[PBE+D3] BiSbTe3, atomically thin sheet, biaxial strain ε_∥ = -3%: EA = 4.0 eV
[HSE06] WMoS4, sheet, +3% uniaxial strain in its plane, at right angles to a shortest lattice vector, other dimensions held: EA = 4.1 eV
[r²SCAN] H2MnO2, sheet: EA = 1.2 eV
[r²SCAN] vanadium rhenium sulfide (VReS4), atomically thin sheet: EA = 4.6 eV
[rev-vdW-DF2] In2TeSe, atomically thin sheet (remark: doubtful): EA = 4.8 eV
[LAK] Ge2SSe, sheet (remark: doubtful): EA = 2.9 eV
[HSE06@PBE] Hf2Se3S, atomically thin sheet: EA = 4.7 eV
[HSE06@PBE] ZrSSe, atomically thin sheet: EA = 4.7 eV
[GGA-PBEsol] In2SeS, sheet (remark: doubtful): EA = 4.5 eV
[r²SCAN] GaSe, sheet: EA = 3.8 eV
[HSE06@PBE] germanium(II) selenide, atomically thin sheet, biaxial strain ε_∥ = -2%: EA = 3.1 eV
[r²SCAN] SnBiInTe4, sheet (remark: doubtful): EA = 4.5 eV